Simulation summary

r2SCAN gives the (0001) surface plane of Nb6Mn6ZnGaSi4 (space group P-62m) a surface formation energy of 2.32 J/m². r2SCAN+rVV10 predicts that Co5SiP2 (space group P4/nmm) (remark: the magnetic order is undecided) has a maximum magnetic moment on an individual atom of 0.41 μ_B, a magnetisation μ0M of 0.01 T, a magnitude of the spin polarisation P at the Fermi energy of 2 % and a magnetic energy difference ΔE = E_other − EFM (lowest-energy other order) of -2 meV per magnetic atom. r2SCAN predicts that BeH2 (space group Pnma) (remark: the crystal is unstable) has a mean ΔE for complete H2 loss of 0.18 eV per molecule. r2SCAN predicts that BaVSe4 (space group P4/nbm) has a formation energy from the elements of -1.11 eV/atom.